compound	space group	functional	remark	mixing enthalpy with respect to P42/mnm Cs2PdH4 and P42/mnm Rb2PdH4 [meV atom⁻¹]
tetragonal CsRb3Pd2H8	P-4	SOGGA	doubtful: it includes the strain energy of another functional's geometry	2.208
tetragonal CsRbPdH4	P-4n2	SOGGA	doubtful: it includes the strain energy of another functional's geometry	5.304